Computed values

With HSE, we obtain for ZnHg2MgSeTe3 (Cm, #8) (remark: doubtful: it includes the strain energy of another functional's geometry) an energy of mixing from Mg3ZnSeTe3 and Hg3ZnSeTe3 in the Cm structure of -2.258 meV/atom.